DFT results

rhombohedral Cs2CaTa2O7 [R-3m, No. 166] by r²SCAN -> mean electron mass 0.59 electron masses